- an O vacancy with added Cl near the interface of amorphous HfO2 on amorphous SiO2, 1.2 Å into the amorphous HfO2 from interface 1: HSE06 (remark: one site in one model) net spin moment (charge state 0) 1 μB, length of the Cl atom's shortest bond, to Hf (charge state 0) 2.519 Å, intrinsic atomic orbital (IAO) charge of the Cl atom (charge state 0) -0.27 e, largest Hirshfeld spin of one atom, on Hf (charge state 0) 0.35 μB
- Si occupying one C site near the interface between (1-100)-oriented 4H-SiC and its SiO₂ overlayer, 4H-SiC side of interface 2, depth 1.0 Å, site with 4 Si neighbors: HSE06 (remark: one site in one model; its rebonding leaves an atom further out short of a bond) net spin moment (charge state +2) 0.00 μB, length of the Si atom's shortest bond, to C (charge state +2) 2.079 Å, intrinsic atomic orbital (IAO) charge of the Si atom (charge state +2) -0.03 e
- Al2Ga-coordinated S replacing an N dangling-bond atom near the SiO₂/Al₀.₂₅Ga₀.₇₅N interface on the polar faces of Al₀.₂₅Ga₀.₇₅N, 1.0 Å into the Al₀.₂₅Ga₀.₇₅N from its (000-1) nitrogen-face interface with SiO₂ (interface 2): HSE06 (remark: one site in one model) net spin moment (charge state 0) 0.00 μB, length of the S atom's shortest bond, to Ga (charge state 0) 2.216 Å, intrinsic atomic orbital (IAO) charge of the S atom (charge state 0) -0.25 e
- an N dangling bond (backed by three Ga) with Se in place of the N near the interface of SiO2 on the polar faces of GaN, 1.0 Å into the GaN from interface 2, the N face, (000-1), of GaN against SiO2: HSE06 (remark: one site in one model; its depth differs with its charge) net spin moment (charge state +2) 0.00 μB, length of the Se atom's shortest bond, to O (charge state +2) 1.843 Å, intrinsic atomic orbital (IAO) charge of the Se atom (charge state +2) 0.51 e